{"formula": "adsorbate-free GaN(101̄0)", "case": "ordered monolayer of the thiol C2H6S (R-SH → RS* + H*, R = ethyl, H* on a surface anion), 3.04 molecules per square nanometre, with 1 in the computational cell", "xc": "optB88-vdW on rev-vdW-DF2 geometries", "remark": "this kind of calculation missed its lab check; such changes were mostly too negative", "work function shift relative to the uncoated surface, from the vacuum potential step in the absence of band bending [eV]": -0.32}